Calculated properties

With r2SCAN, we obtain for Cs2NaErF6 (Fm-3m) a Bader partial charge averaged over Cs sites of 0.91 e, a Bader partial charge averaged over Na sites of 0.91 e, a Bader partial charge averaged over Er sites of 2.32 e and a Bader partial charge averaged over F sites of -0.84 e.

Calculations on tetragonal AuPtMg4 (P4/mmm, tetragonal) with r2SCAN yield a Bader partial charge averaged over Mg sites of 1.50 e, a Bader partial charge averaged over Pt sites of -3.28 e and a Bader partial charge averaged over Au sites of -2.74 e.

With r2SCAN, we obtain for GdPuMn2As2O2 (P4mm) a Bader partial charge averaged over Gd sites of 2.05 e, a Bader partial charge averaged over Pu sites of 1.97 e, a Bader partial charge averaged over Mn sites of 0.72 e, a Bader partial charge averaged over As sites of -1.39 e and a Bader partial charge averaged over O sites of -1.35 e.

With r2SCAN, we obtain for Ni14RhZn (Amm2) a Bader partial charge averaged over Ni sites of 0.00 e, a Bader partial charge averaged over Rh sites of -0.41 e and a Bader partial charge averaged over Zn sites of 0.36 e.

Calculations on monoclinic Y2NBr3 (C2/m, monoclinic) with r2SCAN+rVV10 yield a Bader partial charge averaged over Y sites of 2.03 e, a Bader partial charge averaged over N sites of -1.86 e and a Bader partial charge averaged over Br sites of -0.73 e.

With r2SCAN+rVV10, we obtain for monoclinic C11H20Cl2GeN2 (Cc, monoclinic) a Bader partial charge averaged over N sites of -1.30 e, a Bader partial charge averaged over H sites of 0.04 e, a Bader partial charge averaged over Ge sites of 1.03 e, a Bader partial charge averaged over C sites of 0.19 e and a Bader partial charge averaged over Cl sites of -0.64 e.

With r2SCAN+rVV10, we obtain for orthorhombic InBa2SbTe5 (Pnma, orthorhombic) a Bader partial charge averaged over Ba sites of 1.41 e, a Bader partial charge averaged over In sites of 0.78 e, a Bader partial charge averaged over Sb sites of 0.65 e and a Bader partial charge averaged over Te sites of -0.85 e.

Calculations on TiZnSb (P4/nmm) with r2SCAN yield a Bader partial charge averaged over Ti sites of 1.01 e, a Bader partial charge averaged over Zn sites of -0.08 e and a Bader partial charge averaged over Sb sites of -0.93 e.

Calculations on trigonal AmNp2O6 (P-3m1, trigonal) with r2SCAN+U yield a Bader partial charge averaged over Np sites of 2.59 e, a Bader partial charge averaged over Am sites of 2.32 e and a Bader partial charge averaged over O sites of -1.25 e.

With r2SCAN, we obtain for Ca3NiPd8 (R-3m) a Bader partial charge averaged over Ca sites of 1.40 e, a Bader partial charge averaged over Ni sites of -0.08 e and a Bader partial charge averaged over Pd sites of -0.51 e.

With r2SCAN, we obtain for tetragonal BiSn2In9 (P4/mmm, tetragonal) a Bader partial charge averaged over In sites of 0.06 e, a Bader partial charge averaged over Sn sites of -0.15 e and a Bader partial charge averaged over Bi sites of -0.28 e.

Calculations on hexagonal InPdCe (P-62m, hexagonal) with r2SCAN yield a Bader partial charge averaged over Ce sites of 1.41 e, a Bader partial charge averaged over Pd sites of -1.23 e and a Bader partial charge averaged over In sites of -0.18 e.

With r2SCAN, we obtain for tetragonal Ga2ZnTa (I-4m2, tetragonal) a Bader partial charge averaged over Ta sites of 0.78 e, a Bader partial charge averaged over Zn sites of -0.12 e and a Bader partial charge averaged over Ga sites of -0.33 e.

With r2SCAN, we obtain for CaO2 (Cmcm) a Bader partial charge averaged over Ca sites of 1.60 e and a Bader partial charge averaged over O sites of -0.80 e.

With r2SCAN, we obtain for monoclinic PtSc6As2Se3 (C2/m, monoclinic) a Bader partial charge averaged over Sc sites of 1.66 e, a Bader partial charge averaged over Pt sites of -2.07 e, a Bader partial charge averaged over As sites of -1.78 e and a Bader partial charge averaged over Se sites of -1.43 e.

With r2SCAN+rVV10, we obtain for Sr5Ge2Bi2 (Cmce) a Bader partial charge averaged over Sr sites of 1.35 e, a Bader partial charge averaged over Ge sites of -1.45 e and a Bader partial charge averaged over Bi sites of -1.93 e.

Calculations on rhombohedral La8GeSb3Te4 (R-3m, rhombohedral) with r2SCAN+rVV10 yield a Bader partial charge averaged over La sites of 1.56 e, a Bader partial charge averaged over Ge sites of -1.94 e, a Bader partial charge averaged over Sb sites of -1.69 e and a Bader partial charge averaged over Te sites of -1.37 e.

Calculations on YbPdSn (P-62m) with r2SCAN yield a Bader partial charge averaged over Yb sites of 1.40 e, a Bader partial charge averaged over Pd sites of -1.15 e and a Bader partial charge averaged over Sn sites of -0.25 e.

Calculations on orthorhombic AgCuSe (silver copper selenide) (Cmcm, orthorhombic) with r2SCAN yield a Bader partial charge averaged over Ag sites of 0.28 e, a Bader partial charge averaged over Cu sites of 0.34 e and a Bader partial charge averaged over Se sites of -0.62 e.

Calculations on K2CeSi6O15 (C2/c) with r2SCAN yield a Bader partial charge averaged over K sites of 0.89 e, a Bader partial charge averaged over Ce sites of 2.51 e, a Bader partial charge averaged over Si sites of 3.34 e and a Bader partial charge averaged over O sites of -1.62 e.

With r2SCAN+rVV10, we obtain for triclinic C9H14O3 (P-1, triclinic) a Bader partial charge averaged over C sites of 0.20 e, a Bader partial charge averaged over H sites of 0.13 e and a Bader partial charge averaged over O sites of -1.21 e.

Calculations on tetragonal Os4Ba11O24 (I41/a, tetragonal) with r2SCAN yield a Bader partial charge averaged over Ba sites of 1.60 e, a Bader partial charge averaged over Os sites of 2.63 e and a Bader partial charge averaged over O sites of -1.17 e.

With r2SCAN, we obtain for tetragonal Sn4ZnAg3Sr2 (P-4m2, tetragonal) a Bader partial charge averaged over Sr sites of 1.42 e, a Bader partial charge averaged over Ag sites of -0.57 e, a Bader partial charge averaged over Zn sites of -0.01 e and a Bader partial charge averaged over Sn sites of -0.28 e.

With r2SCAN, we obtain for hexagonal Ir19La5P12 (P-62m, hexagonal) a Bader partial charge averaged over La sites of 1.58 e, a Bader partial charge averaged over Ir sites of -0.37 e and a Bader partial charge averaged over P sites of -0.07 e.